At the optB88-vdW level, RbLiTa2O6 (space group R32) (remark: doubtful: it includes the strain energy of another functional's geometry) shows a formation energy of -2.90 eV/atom.